DFT results

Compound & Space group & Case & Functional & Remark & Result \\
\hline
Mg$_2$Cd$_3$Te$_5$ & Cm & neutral Mg vacancy (site 2 of 2), 30-atom host supercell, chemical potentials taken from the elemental phases & HSE & doubtful: it includes the strain energy of another functional's geometry & E$_f$ 4.70 eV \\
Zr$_2$FeIn & - & (110)-oriented slab, thickness ≈ 9 Å, indices referred to the ordered cell, Al substituted for the outermost In & HSE & - & vacuum work function 4.15 eV \\
PbHg$_4$Se$_5$ & Imm2 & (100)-oriented surface, film thickness 6.6 Å & HSE & - & theoretical E$_g$ (direct) 1.493 eV \\
LaAlSi2 & P-3m1 & (11-20) surface, 8.3 Å film & r²SCAN & - & vacuum work function 3.47 eV \\
Hf$_2$NbVN$_4$ & Cm & - & SevenNet-l3i5 (machine-learned potential) & - & polycrystalline shear modulus in the Voigt-Reuss-Hill approximation 91.82 GPa; polycrystalline Young's modulus (Hill) 245.2 GPa; Poisson's ratio (Voigt–Reuss–Hill average) 0.335; longitudinal wave velocity of the polycrystalline aggregate 5.896 km/s; shear sound speed (polycrystalline) 2.934 km/s; Debye temperature from elastic constants 442.9 K \\
Li$_2$BaGeO$_4$ & I$\bar{4}$2m & (100)-oriented surface, film thickness 5.4 Å & HISS+SOC & - & E$_{vac}$ − E$_{VBM}$ 7.09 eV \\
Y10Ga3As3 & P-62m & neutral Ga-on-Y antisite (8-fold site), 32-atom cell & r²SCAN & - & average outward breathing displacement of the defect's nearest neighbours 0.051 Å; displacement d$_{max}$ of the most displaced host atom 0.237 Å \\
ZnCdSiF8 & Cm & - & PBEsol+D3 & doubtful: it includes the strain energy of another functional's geometry & enthalpy of mixing ΔH$_{mix}$ from the C2/m end members Zn$_2$SiF$_8$ and Cd$_2$SiF$_8$ 1.080 meV atom⁻¹ \\
RuGeSi & P4/nmm & - & DFT-LDA & - & theoretical energy gap 0.00 eV \\
Ir4Cu3O12 & Im-3 & Fe substituting for Ir, 1 in 8 & HSE & doubtful: the cell isn't fully relaxed & electronic DOS in a window of about ±0.4 eV centered on the Fermi energy 0.112 states/eV per atom; spin polarization near the Fermi level -41.48 %; total magnetic moment per cell 11 μB; maximum site-projected spin moment 4.132 μB \\
Pt$_8$Ag & P$\bar{3}$1m & (10$\bar{1}$0)-oriented surface, film thickness 8.3 Å & HSE & - & theoretical energy gap 0.00 eV \\
Co$_3$Ni & P6$_3$/mmc & - & HISS & - & theoretical energy gap 0.00 eV \\
HgP$_2$ & Pna2$_1$ & - & WC & - & theoretical maximum gap around the Fermi energy 1.190 eV; theoretical electronic gap between occupied and empty levels 1.190 eV \\
Co$_3$Cu$_2$Al$_8$ & Cmmm & (110)-oriented surface, film thickness 6.5 Å & r²SCAN & - & vacuum work function 4.27 eV \\
Ga$_7$Al$_3$ & C2/m & (100)-oriented surface, film thickness 7.4 Å & HSE & - & electronic DOS in a window of about ±0.2 eV centered on the Fermi energy 0.337 states/eV per atom \\
Fe$_3$AlGe & R$\bar{3}$m & (10$\bar{1}$1)-oriented surface, film thickness 16.8 Å & r²SCAN & doubtful & vacuum work function 4.49 eV \\
RbNbCl$_6$ & R$\bar{3}$ & (11$\bar{2}$0)-oriented surface, film thickness 9.4 Å & HSE & - & E$_{vac}$ − E$_{VBM}$ 8.43 eV \\
wurtzite-stannite copper zinc germanium sulfide & Pmn2$_1$ & B substituting for Ge, 1 out of 4 & GGA-PBEsol & - & substitution energy 0.20 eV \\
Pb4Sn4S4Te3Se & Cm & - & GGA-PBEsol & doubtful: the cell and its end members may not have kept one structure & enthalpy of mixing ΔH$_{mix}$ from the R$\bar{3}$m end members PbSnSSe and PbSnSTe 3.756 meV atom⁻¹ \\
MnCo$_4$ & I4/m & (110)-oriented surface, film thickness 7.7 Å & BEEF-vdW & - & vacuum work function 4.58 eV \\
LaRuIn4 & Pmma & (001) surface, 22.2 Å film & r2SCAN+SOC & doubtful: it includes the strain energy of another functional's geometry & surface energy σ 0.99 J/m² \\
RbTcF$_6$ & R$\bar{3}$m & - & DFT-LDA & doubtful: the average over energy may be far from the value at the Fermi level itself, and can even change the other way & electronic DOS in a window of about ±0.4 eV centered on the Fermi energy 1.033 states/eV per atom \\
Rb$_2$CaZn$_2$Se$_4$ & C2/m & (010)-oriented surface, film thickness 4.1 Å & HSE & - & mean nearest-neighbor separation 2.622 Å; distance between the top and bottom atomic planes of the slab 4.180 Å; shortest nearest-neighbor distance 2.306 Å \\
VSn4S5Se5 & P3m1 & neutral Li interstitial, 45-atom cell & HSE06+D3(BJ) & - & electronic DOS in a window of about ±0.4 eV centered on the Fermi energy 0.143 states/eV per atom; spin polarization near the Fermi level 30.93 % \\